DFT results

crystal, symmetry, case, method, electron work function [eV]
hexagonal MgNi3B2, "P6422, hexagonal", "(11-20) surface, spin polarization neglected", r²SCAN, 4.43
triclinic Hg8Bi, "P-1, triclinic", (010) surface, r²SCAN, 4.12
K2Ag4In3, C2/m, (203) surface, r²SCAN, 3.35
Ca3Cu2Al7, R-3m, (10-11) surface, r²SCAN, 3.04